First-principles data

nickel carbide (space group P6322) was studied in r2SCAN+rVV10, where its density of electronic states g(E) within roughly 0.2 eV on either side of the Fermi level equals 0.618 states/eV per atom.
Within r²SCAN, a (110)-oriented surface of Nb1 Ti2 Zn3 (space group P4/mmm) (4.0-Å-thick slab) is found to have a density of electronic states g(E) within roughly 0.2 eV on either side of the Fermi level of 1.608 states/eV per atom.
Within GGA-PBEsol, a (110)-oriented surface of Pt1 Rh4 Ti5 (space group P4/mmm) (4.1-Å-thick slab) is found to have a density of electronic states g(E) within roughly 0.2 eV on either side of the Fermi level of 1.116 states/eV per atom.
A (001)-oriented surface of Co3 Fe1 Ge1 (space group Cmcm) (4.0-Å-thick slab) was studied in HSE, where its density of electronic states g(E) within roughly 0.2 eV on either side of the Fermi level equals 0.144 states/eV per atom and its maximum local spin moment equals 3.424 Bohr magnetons.
Within HSE12, a (10-11)-oriented surface of Ta7 V6 (space group R-3m) (4.3-Å-thick slab) is found to have a density of electronic states g(E) within roughly 0.2 eV on either side of the Fermi level of 0.793 states/eV per atom.
A (10-10) thin film of Al3 Co1 Nb2 (~13 Å thick, indexed on the ordered crystal's axes) was studied in HSE, where its density of electronic states g(E) within roughly 0.2 eV on either side of the Fermi level equals 0.383 states/eV per atom.
Within MS0, a (10-10)-oriented surface of Al5 Ni1 (space group P-3m1) (9.8-Å-thick slab) is found to have a density of electronic states g(E) within roughly 0.2 eV on either side of the Fermi level of 0.420 states/eV per atom.
Within HSE, the (11-20) surface of ZnSn2Bi (space group R3m) (6.5 Å film) (remark: doubtful) is found to have a density of electronic states g(E) within roughly 0.2 eV on either side of the Fermi level of 0.231 states/eV per atom.
A (10-10)-oriented surface of Rh2 Ta3 V3 (space group R32) (6.0-Å-thick slab) was studied in GGA-PBEsol, where its density of electronic states g(E) within roughly 0.2 eV on either side of the Fermi level equals 1.327 states/eV per atom.
Within r²SCAN, a (110)-oriented surface of Fe4 Hf5 Nb1 (space group P4/mmm) (6.6-Å-thick slab) is found to have a density of electronic states g(E) within roughly 0.2 eV on either side of the Fermi level of 0.890 states/eV per atom, a spin polarization P close to the Fermi level of -28.55 % and a maximum local spin moment of 2.286 Bohr magnetons.
Within N12, a (110)-oriented surface of Ga1 Sc2 Zn1 (space group Fm-3m) (7.0-Å-thick slab) is found to have a density of electronic states g(E) within roughly 0.2 eV on either side of the Fermi level of 0.947 states/eV per atom.
A (010)-oriented surface of Al1 In2 Sb3 (space group Pmmn) (11.7-Å-thick slab) was studied in r²SCAN (remark: doubtful), where its density of electronic states g(E) within roughly 0.2 eV on either side of the Fermi level equals 0.314 states/eV per atom.
Within LDA, a (0001)-oriented surface of hexagonal close-packed barium (3.6-Å-thick slab) is found to have a density of electronic states g(E) within roughly 0.2 eV on either side of the Fermi level of 4.005 states/eV per atom.
A (11-20) thin film of As2 Hf1 Mg1 (~8 Å thick, indexed on the ordered crystal's axes) was studied in GGA-PBEsol, where its density of electronic states g(E) within roughly 0.2 eV on either side of the Fermi level equals 0.199 states/eV per atom.
A (001)-oriented surface of Co5 Fe1 Mn6 (space group Immm) (5.9-Å-thick slab) was studied in r²SCAN, where its density of electronic states g(E) within roughly 0.2 eV on either side of the Fermi level equals 0.668 states/eV per atom, its spin polarization P close to the Fermi level equals -44.00 % and its maximum local spin moment equals 3.720 Bohr magnetons.
A (101)-oriented surface of Mo2 Rh1 V3 (space group P4/mmm) (11.5-Å-thick slab) was studied in GGA-PBEsol, where its density of electronic states g(E) within roughly 0.2 eV on either side of the Fermi level equals 0.925 states/eV per atom.
The (100) surface of Mn2Fe5 (space group P-1) (8.7 Å film) was studied in GAM, where its density of electronic states g(E) within roughly 0.2 eV on either side of the Fermi level equals 1.003 states/eV per atom, its spin polarization P close to the Fermi level equals -70.40 % and its maximum local spin moment equals 3.965 Bohr magnetons.
Within r2SCAN+rVV10, Mo2 Se6 V1 (space group Cm) is found to have a density of electronic states g(E) within roughly 0.2 eV on either side of the Fermi level of 0.192 states/eV per atom, a spin polarization P close to the Fermi level of -34.41 % and a maximum local spin moment of 0.929 Bohr magnetons.
Pd1 Pt3 W2 (space group Pmm2) was studied in r²SCAN, where its density of electronic states g(E) within roughly 0.2 eV on either side of the Fermi level equals 0.537 states/eV per atom.
Within HSE, a (110)-oriented surface of Au1 Nb8 (space group I4/mmm) (6.8-Å-thick slab) is found to have a density of electronic states g(E) within roughly 0.2 eV on either side of the Fermi level of 0.888 states/eV per atom.
A (010)-oriented surface of Ge1 Ni2 Si1 Ta2 (space group Pmc21) (14.1-Å-thick slab) was studied in r²SCAN, where its density of electronic states g(E) within roughly 0.2 eV on either side of the Fermi level equals 0.714 states/eV per atom.
A (110) thin film of Au2 La1 (thickness ≈ 8 Å, Ag substituted for the outermost Au) was studied in GGA-PBEsol, where its density of electronic states g(E) within roughly 0.2 eV on either side of the Fermi level equals 0.806 states/eV per atom.
Within r2SCAN+rVV10, a (10-11)-oriented surface of Co6 Ge6 Sc1 (space group P6/mmm) (3.8-Å-thick slab) is found to have a density of electronic states g(E) within roughly 0.2 eV on either side of the Fermi level of 0.699 states/eV per atom.
A (110)-oriented surface of Al2 La2 Pd1 (space group C2/m) (8.4-Å-thick slab) was studied in HISS, where its density of electronic states g(E) within roughly 0.2 eV on either side of the Fermi level equals 0.557 states/eV per atom.